DFT results

| Formula | Case | Theory | Remark | Result |
|---|---|---|---|---|
| Fe2CuAl3 | film with its surfaces parallel to the (110) planes, about 8 Å thick, with manganese in place of the outermost copper | HSE12s | - | net spin moment 1.16 μB per atom |
| scheelite-type SrMoO4 | substitutional H on the O site, dopant: H, 12.5% | r2SCAN+SOC | doubtful: differences from other cells or methods may come from unequal k-meshes, smearings or other settings | largest local spin magnetic moment μ_spin 0.740 Bohr magnetons |